We ran DD-PBE0 on HSE06 geometries on a V_Al-H_i pair in AlN (charge -1, spin 1/2, about Cs symmetry, nucleus: Al with 4 N at 1.89 to 1.91 Å, 2.8 Å from the atom with the most spin) (remark: the isotropic part lacks core polarization) and found that its isotropic ²⁷Al hyperfine coupling a is 3.74 MHz and its axial ²⁷Al hyperfine coupling b (A∥ = a + 2b) is 0.36 MHz.